Computed values

* Al2PSb (R3m, no. 160): r²SCAN volume 24.7 Å³/atom
* cubic AlP, -1.2% biaxial strain in the (001) plane: PBEsol computed band gap 1.34 eV [experimental value: unstrained AlP (F-43m): band gap 2.52 eV (0 K, indirect)]
* wurtzite GaN, -0.75% biaxial strain in the (0001) plane: PET-MAD-S 1.6 (machine-learned potential) energy relative to the unstrained cell 1.736 meV/atom, mean in-plane stress, positive in tension -3.295 GPa
* Mg2SrN2 (P-3m1, no. 164): PBEsol elastic constant C13 53.49 GPa, elastic constant C33 185.2 GPa, elastic constant C44 84.60 GPa, Poisson's ratio (Hill average) 0.202, longitudinal speed of sound in a polycrystal 7.190 km/s, transverse speed of sound in a polycrystal 4.396 km/s
* Na2Te (Fm-3m, no. 225), at 4 GPa: PBEsol lattice constant a 6.912 Å, density 3.492 g/cm³, mean distance to the nearest neighbour 2.993 Å, shortest distance from Te to its first shell of neighbours 2.993 Å, longest distance from Te to its first shell of neighbours 2.993 Å, change in volume -13.52 % [experimental value: Na2Te (Fm-3m) at ambient pressure: density 2.9 g/cm³; Na2Te (antifluorite, Fm-3m) at ambient pressure: a = 7.329 Å]
* AlB2-type YB2 (P6/mmm), -3.6% biaxial strain in the (0001) plane, other dimensions held: r²SCAN resistivity from phonons at 300 K (in the basal plane) 11.22 μΩ cm, resistivity from phonons at 300 K (along c) 14.40 μΩ cm, electron-phonon coupling constant λ 0.421, electrons' mean free path at 300 K 10.73 nm [experimental value: unstrained YB2 (AlB2 type, P6/mmm): resistivity 39 μΩ cm (single crystal, in the basal plane); unstrained YB2 (P6/mmm): resistivity 39 μΩ cm (298 K)]
* HgY (Pm-3m, no. 221): PBEsol (remark: without LO-TO splitting) highest zone-center phonon 101 cm-1
* Al2GaAs3 (I-4m2, no. 119): GFN1-xTB (tight binding) volume 22.4 Å³/atom